Crystal; Case; Functional; Remark; Mean initial-state O 1s binding-energy shift (relative to the same atoms without the defect) [eV]
non-crystalline InGaZnO4 formed by cooling at 270 kelvin per picosecond; "11 non-hydroxyl O atoms (those within 4 Å of the defect) at interstitial H (charge +1; as a hydroxyl; nearest metals Ga at 2.4 Å, Ga at 2.6 Å, In at 2.7 Å, In at 2.8 Å and Ga at 2.9 Å)"; r²SCAN; "not checked against measurements; a learned potential made the glass; without the cell's charged background, about 0.2 eV higher per unit of positive charge"; 0.18